formula	symmetry	method	result
ZnPt2Ti2	P4/mbm	r²SCAN	real dielectric function ε1(633 nm) -3.7; imaginary permittivity ε″ at 633 nm 25
CeScSi3	Cmcm	r²SCAN	⟨V_Bader⟩(Ce) 20.2 Å3; ⟨V_Bader⟩(Sc) 12.2 Å3; ⟨V_Bader⟩(Si) 21.4 Å3